r2SCAN+rVV10 predicts that FS2SbSr (P-1, No. 2) has an elastic stiffness constant C24 of 0.5 GPa, an elastic stiffness constant C25 of 0.2 GPa, an elastic stiffness constant C26 of -0.1 GPa, an elastic stiffness constant C34 of 3.6 GPa, an elastic stiffness constant C35 of 9.2 GPa and an elastic stiffness constant C36 of 0.4 GPa.

r2SCAN+rVV10 gives Na3SbSe3 (P213) an elastic stiffness constant C11 of 40.9 GPa, an elastic stiffness constant C12 of 15.0 GPa and an elastic stiffness constant C44 of 13.2 GPa.

r²SCAN predicts that SnNb(PO4)2 (C2/m) has an elastic stiffness constant C46 of -15.4 GPa.

r²SCAN predicts that BaCu(SO4)2 (P-1) has an elastic stiffness constant C24 of -1.4 GPa, an elastic stiffness constant C25 of -2.5 GPa, an elastic stiffness constant C26 of 1.0 GPa, an elastic stiffness constant C34 of -15.3 GPa, an elastic stiffness constant C35 of -4.1 GPa and an elastic stiffness constant C36 of 1.7 GPa.

r²SCAN predicts that Pd2SrZn5 (Immm, No. 71) has an elastic stiffness constant C11 of 85.0 GPa, an elastic stiffness constant C12 of 45.9 GPa, an elastic stiffness constant C13 of 48.4 GPa, an elastic stiffness constant C22 of 107 GPa, an elastic stiffness constant C23 of 54.7 GPa and an elastic stiffness constant C33 of 88.5 GPa.

r²SCAN predicts that Ni2Si3Y (I4/mmm, No. 139) has an elastic stiffness constant C11 of 250 GPa, an elastic stiffness constant C12 of 39.6 GPa, an elastic stiffness constant C13 of 113 GPa, an elastic stiffness constant C33 of 252 GPa, an elastic stiffness constant C44 of 96.5 GPa and an elastic stiffness constant C66 of 65.4 GPa.

r²SCAN gives Heusler Au2InMn an elastic stiffness constant C11 of 115 GPa, an elastic stiffness constant C12 of 112 GPa and an elastic stiffness constant C44 of 45.8 GPa.

r²SCAN predicts that C7Cr2Sc5 (Cmmm, No. 65) has an elastic stiffness constant C44 of 135 GPa, an elastic stiffness constant C55 of 55.5 GPa and an elastic stiffness constant C66 of 87.6 GPa.

r²SCAN predicts that Sc2Si (P4/nmm, No. 129) has an elastic stiffness constant C11 of 133 GPa, an elastic stiffness constant C12 of 57.4 GPa, an elastic stiffness constant C13 of 44.0 GPa, an elastic stiffness constant C33 of 222 GPa, an elastic stiffness constant C44 of 60.3 GPa and an elastic stiffness constant C66 of 73.3 GPa.

r²SCAN predicts that BaGa2MgPd (Imm2, No. 44) has an elastic stiffness constant C44 of 29.3 GPa, an elastic stiffness constant C55 of 29.1 GPa and an elastic stiffness constant C66 of 14.0 GPa.

r²SCAN predicts that alpha-ThSi2-type LaSi2 (I41/amd) has an elastic stiffness constant C11 of 122 GPa, an elastic stiffness constant C12 of 43.4 GPa, an elastic stiffness constant C13 of 64.7 GPa, an elastic stiffness constant C33 of 162 GPa, an elastic stiffness constant C44 of 45.0 GPa and an elastic stiffness constant C66 of 44.1 GPa.

r2SCAN+U predicts that F5NiZn (C2/c, No. 15) (remark: elastically unstable) has an elastic stiffness constant C44 of 4.3 GPa, an elastic stiffness constant C55 of 59.6 GPa, an elastic stiffness constant C66 of 4.1 GPa, an elastic stiffness constant C15 of 48.4 GPa, an elastic stiffness constant C25 of -26.8 GPa and an elastic stiffness constant C35 of -11.1 GPa.

r²SCAN gives Pd4ScZr3 (I4/mmm, No. 139) an elastic stiffness constant C11 of 179 GPa, an elastic stiffness constant C12 of 99.2 GPa, an elastic stiffness constant C13 of 128 GPa, an elastic stiffness constant C33 of 167 GPa, an elastic stiffness constant C44 of 35.3 GPa and an elastic stiffness constant C66 of 22.1 GPa.

r²SCAN predicts that HoInZn (P6_3/mmc, No. 194) has an elastic stiffness constant C11 of 157 GPa, an elastic stiffness constant C12 of 47.2 GPa, an elastic stiffness constant C13 of 45.5 GPa, an elastic stiffness constant C33 of 91.7 GPa and an elastic stiffness constant C44 of 58.5 GPa.

r²SCAN predicts that As4Ni2Pd2TiZr2 (Pm, No. 6) has an elastic stiffness constant C11 of 204 GPa, an elastic stiffness constant C12 of 102 GPa, an elastic stiffness constant C13 of 90.7 GPa, an elastic stiffness constant C22 of 217 GPa, an elastic stiffness constant C23 of 107 GPa and an elastic stiffness constant C33 of 249 GPa.

r²SCAN gives Co2Hf2In (P4/mbm, No. 127) an elastic stiffness constant C11 of 210 GPa, an elastic stiffness constant C12 of 99.7 GPa, an elastic stiffness constant C13 of 95.4 GPa, an elastic stiffness constant C33 of 186 GPa, an elastic stiffness constant C44 of 89.0 GPa and an elastic stiffness constant C66 of 75.1 GPa.

r²SCAN predicts that NiSb2Ti6 (P-62m, No. 189) has an elastic stiffness constant C11 of 221 GPa, an elastic stiffness constant C12 of 98.7 GPa, an elastic stiffness constant C13 of 83.3 GPa, an elastic stiffness constant C33 of 152 GPa and an elastic stiffness constant C44 of 84.3 GPa.

r2SCAN+rVV10 gives Mn2S6Te (C2/m, No. 12) an elastic stiffness constant C44 of 29.9 GPa, an elastic stiffness constant C55 of 31.8 GPa, an elastic stiffness constant C66 of 24.9 GPa, an elastic stiffness constant C15 of 17.4 GPa, an elastic stiffness constant C25 of 7.0 GPa and an elastic stiffness constant C35 of 28.2 GPa.

r2SCAN+rVV10 gives C7H5O2I (P2_1, No. 4) an elastic stiffness constant C46 of -3.0 GPa.

r²SCAN predicts that Cr2HfS4 (C2/m, No. 12) has an elastic stiffness constant C46 of -7.0 GPa.

r2SCAN+U+rVV10 gives O5Se2Ti (C2/c, No. 15) an elastic stiffness constant C44 of 50.9 GPa, an elastic stiffness constant C55 of 39.4 GPa, an elastic stiffness constant C66 of 14.0 GPa, an elastic stiffness constant C15 of -2.3 GPa, an elastic stiffness constant C25 of -12.2 GPa and an elastic stiffness constant C35 of -69.6 GPa.

r2SCAN+rVV10 predicts that AsLa3OP (P2_1/m, No. 11) has an elastic stiffness constant C46 of 4.6 GPa.

r²SCAN predicts that Sr4PtAu3 (Pmm2) has an elastic stiffness constant C44 of 24.7 GPa, an elastic stiffness constant C55 of 19.6 GPa and an elastic stiffness constant C66 of 27.1 GPa.

r²SCAN predicts that CaTa2O6 (Pnma) has an elastic stiffness constant C11 of 276 GPa, an elastic stiffness constant C12 of 44.6 GPa, an elastic stiffness constant C13 of 107 GPa, an elastic stiffness constant C22 of 373 GPa, an elastic stiffness constant C23 of 58.3 GPa and an elastic stiffness constant C33 of 216 GPa.

r²SCAN gives CN5Zr6 (C2/m, No. 12) an elastic stiffness constant C44 of 185 GPa, an elastic stiffness constant C55 of 183 GPa, an elastic stiffness constant C66 of 162 GPa, an elastic stiffness constant C15 of -29.2 GPa, an elastic stiffness constant C25 of 32.8 GPa and an elastic stiffness constant C35 of -1.4 GPa.

r2SCAN+rVV10 gives Nd5Sb3 (P6_3/mcm, No. 193) an elastic stiffness constant C11 of 122 GPa, an elastic stiffness constant C12 of 53.2 GPa, an elastic stiffness constant C13 of 34.7 GPa, an elastic stiffness constant C33 of 109 GPa and an elastic stiffness constant C44 of 35.5 GPa.

r²SCAN predicts that B3Li6NdO9 (P2_1/c, No. 14) has an elastic stiffness constant C46 of 11.3 GPa.

r2SCAN+U gives cubic quadruple perovskite CdMn7O12 an elastic stiffness constant C11 of 288 GPa, an elastic stiffness constant C12 of 161 GPa and an elastic stiffness constant C44 of 83.2 GPa.

r²SCAN predicts that HoO4V (I4_1/a, No. 88) has an elastic stiffness constant C16 of 29.4 GPa.

r²SCAN predicts that N4ScZr4 (I4/m, No. 87) has an elastic stiffness constant C16 of 3.3 GPa.

r²SCAN predicts that Fe3Pt4Ta2 (C2/m, No. 12) has an elastic stiffness constant C11 of 369 GPa, an elastic stiffness constant C12 of 194 GPa, an elastic stiffness constant C13 of 151 GPa, an elastic stiffness constant C22 of 294 GPa, an elastic stiffness constant C23 of 211 GPa and an elastic stiffness constant C33 of 307 GPa.

r²SCAN gives NbNi4P4Zr4 (I4/m, No. 87) an elastic stiffness constant C16 of 3.5 GPa.